DFT results

Compound & Symmetry & Functional & Result \\
\hline
Rh3ScZn2 & P-3m1, #164 & r2SCAN & absorptive part of the interband relative permittivity at 0.5 eV 44; absorptive part of the interband relative permittivity at 0.75 eV 30; absorptive part of the interband relative permittivity at 1 eV 16; absorptive part of the interband relative permittivity at 1.25 eV 13; absorptive part of the interband relative permittivity at 1.5 eV 19; absorptive part of the interband relative permittivity at 2 eV 17 \\
Au2Ga5Mg4 & P2/m, #10 & r2SCAN & absorptive part of the interband relative permittivity at 0.5 eV 155; absorptive part of the interband relative permittivity at 0.75 eV 87; absorptive part of the interband relative permittivity at 1 eV 66; absorptive part of the interband relative permittivity at 1.25 eV 48; absorptive part of the interband relative permittivity at 1.5 eV 33; absorptive part of the interband relative permittivity at 2 eV 19 \\
AuSe & C2/c, #15 & r2SCAN & absorptive part of the interband relative permittivity at 0.5 eV 36; absorptive part of the interband relative permittivity at 0.75 eV 9.2; absorptive part of the interband relative permittivity at 1 eV 4.5; absorptive part of the interband relative permittivity at 1.25 eV 3.2; absorptive part of the interband relative permittivity at 1.5 eV 3.3; absorptive part of the interband relative permittivity at 2 eV 8.0 \\
SrRuZnGa2 & P4/mmm & r2SCAN & absorptive part of the interband relative permittivity at 0.5 eV 0.71; absorptive part of the interband relative permittivity at 0.75 eV 0.72; absorptive part of the interband relative permittivity at 1 eV 1.2; absorptive part of the interband relative permittivity at 1.25 eV 2.9; absorptive part of the interband relative permittivity at 1.5 eV 5.1; absorptive part of the interband relative permittivity at 2 eV 8.9 \\
Ir4MgSn3Sr2 & P-4m2, #115 & r2SCAN & absorptive part of the interband relative permittivity at 3 eV 9.4; absorptive part of the interband relative permittivity at 5 eV 4.6 \\
Au3Pd12Sn & P4/mmm, #123 & r2SCAN & absorptive part of the interband relative permittivity at 0.5 eV 87; absorptive part of the interband relative permittivity at 0.75 eV 55; absorptive part of the interband relative permittivity at 1 eV 40; absorptive part of the interband relative permittivity at 1.25 eV 30; absorptive part of the interband relative permittivity at 1.5 eV 25; absorptive part of the interband relative permittivity at 2 eV 17 \\
SmMn2Si2 & I4/mmm & r2SCAN & absorptive part of the interband relative permittivity at 3 eV 13; absorptive part of the interband relative permittivity at 5 eV 10 \\
InSr3Zn & Cmcm, #63 & r2SCAN & absorptive part of the interband relative permittivity at 0.5 eV 82; absorptive part of the interband relative permittivity at 0.75 eV 53; absorptive part of the interband relative permittivity at 1 eV 29; absorptive part of the interband relative permittivity at 1.25 eV 19; absorptive part of the interband relative permittivity at 1.5 eV 16; absorptive part of the interband relative permittivity at 2 eV 8.5 \\